First-principles data

compound & symmetry & system & method & remark & result \\
\hline
splitting of SiCl2CH3* into CH3* + SiCl2* on the mixed cobalt/silicon-terminated CoSi(100) surface & - & - & harmonic transition-state theory on RPBE//rev-vdW-DF2 & - & log10 of the forward rate constant in s⁻¹ (200 °C) 0.6; log10 of the forward rate constant in s⁻¹ (300 °C) 2.7; log10 of the forward rate constant in s⁻¹ (400 °C) 4.1; log10 of the backward rate constant in s⁻¹ (300 °C, per site at unit coverages) 7.9 \\
Sr2PbGe2 & Cmmm, No. 65 & r2SCAN-relaxed structure, a < c < b & HSE06 hybrid DFT & - & ballistic conductance per area (across the (111) plane) 0.345 ×10¹⁵ S/m² \\
amorphous In-Ga oxide (In:Ga = 3:1) & - & metal with a share of the trapped electrons at interstitial H (charge -1; with two electrons trapped on metals) & LAK ΔSCF on r²SCAN geometries & not checked against measurements; a learned potential made the glass; most sites may ionize in a larger cell; some sites aren't minima in HSE06; some sites include a lasting rearrangement of the glass; most sites are probably less stable than at charge +1 & scatter (1σ) of the core-level In 3d binding-energy shift (over 25 sites where that is In) 0.26 eV \\
bare monoclinic ZrO2(-111) & - & C atom (bonded to 2 C and N) of intact adsorbed aniline, coverage 0.75 per nm² & HSE06 ΔSCF on r²SCAN+rVV10 geometries & not checked against measurements & core-level C 1s binding-energy shift (relative to C bonded to N and 2 C in gaseous aniline) -0.10 eV \\
gaseous RuH(CO) & - & name: carbonylhydridoruthenium & binary-encounter-Bethe (BEB) theory on Hartree-Fock orbitals with an ωB97M-V threshold & not checked against measurements; Hartree-Fock's electronic state may differ from DFT's & total electron-impact ionization cross section at 10 eV 0.209 Å²; total electron-impact ionization cross section at 12 eV 0.875 Å²; total electron-impact ionization cross section at 15 eV 2.10 Å²; total electron-impact ionization cross section at 20 eV 3.97 Å²; total electron-impact ionization cross section at 30 eV 6.62 Å²; total electron-impact ionization cross section at 50 eV 8.71 Å² \\
gas-phase reaction PH2(CF3) → PH + CHF3 & - & - & PBE0-D3(BJ)//ωB97M-V & not checked against measurements; the products need a change of spin & activation enthalpy at 298 K (one step) 298.3 kJ/mol \\
α-cristobalite SiO2(101) with single silanols (one OH per surface Si) at 4.9 per nm² & - & reaction O-HfCl3* + MeNH2 → O-HfCl2(NHMe)* + HCl (co-reactant's ligand exchange; following O-H* + HfCl4 → O-HfCl3* + HCl; the grafted Hf is bonded to one O and one OH of the surface), 1.63 nm² supercell & transition-state theory on rev-vdW-DF2//r²SCAN+rVV10 & r2SCAN+rVV10 missed its lab check on barriers; a lower path may exist; the products lie above the transition state; the saddle may be that of another motion & log10 of the rate of crossing the barrier in s⁻¹ (from the gas at 1 Torr, per free site, 300 °C) -2.4; log10 of the rate of crossing the barrier in s⁻¹ (from the gas at 1 Torr, per free site, 400 °C) -1.5; log10 of the rate constant of crossing the barrier in s⁻¹ (from the adsorbed state, 100 °C) -9.1; log10 of the rate constant of crossing the barrier in s⁻¹ (from the adsorbed state, 200 °C) -4.0; log10 of the rate constant of crossing the barrier in s⁻¹ (from the adsorbed state, 300 °C) -0.7; log10 of the rate constant of crossing the barrier in s⁻¹ (from the adsorbed state, 400 °C) 1.6 \\
gas-phase reaction PH2(tBu) + NH3 → PH(tBu)(NH2) + H2 & - & - & PBE0-D3(BJ) & - & magnitude of the transition state's imaginary frequency 1110 cm-1; N-H distance in the transition state (breaking bond) 1.135 Å; P-H distance in the transition state (breaking bond) 1.961 Å; H-H distance in the transition state (forming bond) 1.267 Å; P-N distance in the transition state (forming bond) 1.860 Å \\
formation of 2 SiH3* from Si2H6* on Mo(110) at a precoverage of 4.5 N(CH3)2 nm⁻² & - & supercell area of 1.12 nm² & r²SCAN+rVV10//rev-vdW-DF2 & the same calculation in rev-vdW-DF2 missed its lab check on clean surfaces' barriers; only an estimate, as no saddle converged & energy of the transition state relative to the gas-phase reactant 0.36 eV \\
(10-14) MnCl2 & - & reaction Mn* + 2 Cl* + CO(g) → Mn vacancy + MnCl2(CO)(g) at a top Mn atom (originally bonded to 5 Cl), 1.58 nm² supercell & r²SCAN+rVV10 & not checked against measurements & overall reaction energy per atom removed 2.42 eV \\
amorphous indium zinc oxide with an atomic In:Zn ratio of 1:2 & - & Zn atom (bonded to 4 O; 2.53 Å from the defect) at interstitial H (charge -1; as H on metal; nearest metals Zn at 1.5 Å, In at 2.2 Å, Zn at 2.5 Å, In at 2.6 Å and Zn at 2.8 Å) & HSE06 on r²SCAN geometries & such values missed their lab check; a learned potential made the glass; usually not the lowest form at this charge; includes a lasting rearrangement of the glass & quadrupole coupling C_Q of ⁶⁷Zn 15.4 MHz \\
melt-quenched amorphous InGaZnO4 (quench rate 270 K/ps) & - & Ga atom (neighbours O at 1.78, 1.84, 1.92 and 1.93 Å; nearest metal Ga at 2.73 Å; 2.01 Å from the defect) at an O vacancy (charge +2; the missing O was bonded to 1 Ga and 2 Zn; nearest metals Ga at 2.0 Å, Ga at 3.0 Å, Zn at 3.0 Å, Zn at 3.0 Å and Ga at 3.1 Å) & r2SCAN meta-GGA & such values missed their lab check; a learned potential made the glass; includes a lasting rearrangement of the glass & quadrupole coupling C_Q of ⁷¹Ga 27.2 MHz; field-gradient asymmetry η 0.68 \\
amorphous Al2O3 with 7.2 OH per nm² & - & reaction O-H* + MoCl5 → O-MoCl4* + HCl at a full inhibitor layer of trichloro(propyl)silane (bound by Si(nPr)Cl3 + H* → SiC3H7Cl2* + HCl; 2.7 per nm²), 1.11 nm² cell, gas at 10 Pa & transition-state theory on HSE06-D3(BJ)//r²SCAN+rVV10 & not checked against measurements; one patch of a glass that a learned potential made; the slab has a lower form; with estimated vibrations & log10 of the net rate per site in s⁻¹, ignoring competing reactions (250 °C) -4.2; log10 of the net rate per site in s⁻¹, ignoring competing reactions (400 °C) -3.5; log10 of the net rate per site in s⁻¹, ignoring competing reactions (550 °C) -3.0 \\
Ti-doped monoclinic ZrO2 (P21/c) with 6.25% of cation sites substituted & - & epitaxially strained to the (111) plane of the polar phase at +3% biaxial strain, in its own lowest-energy orientation, single Zr30Ti2O64 SQS & r²SCAN+rVV10 & - & volume per cation site 34.06 Å³; mean in-plane stress (positive if tensile) 1.0 GPa \\
Si(100)-(2×1), with one NH2 and one H on each dimer, and every NH2 on the same side of the row & - & Mo atom (in ClMoO2; bonded to 2 O and Cl, and to N of the surface) of the adsorbed product of the step N-H* + MoO2Cl2 → N-MoO2Cl* + HCl, coverage 0.85 per nm² & PBEsol ΔSCF on r²SCAN+rVV10 geometries & its lab check passed, but had no case like this; its calibration, in a metal, may not carry over; the product may have lower forms; less sure, as electrons probably drifted into a level that the hole pulls down; functionals disagree widely; less sure for a transition metal in a compound & core-level Mo 3d5/2 binding energy (from the vacuum level of the adsorbate-free surface, calibrated to one measured line) 235.21 eV \\
interstitial F in amorphous In-Ga-Zn oxide (In:Ga:Zn = 2:3:1) & - & at a site where it rests at charge -1 as a fluoride ion, with F bonded to In at 2.09 Å, In at 2.23 Å, Fermi level at the conduction band minimum, against ½F2 & DD-PBE0 & a learned potential made the glass; not checked against measurements; one site in one model & formation energy (charge -1) -3.96 eV \\